According to DFT (LDA), Pb at the In position in Mg$_{5}$ZnIn$_{2}$ in No. 12 (on 1 of 8 sublattice sites) (remark: doubtful: it includes the strain energy of another functional's geometry) has an energy of substitution of 0.03 eV.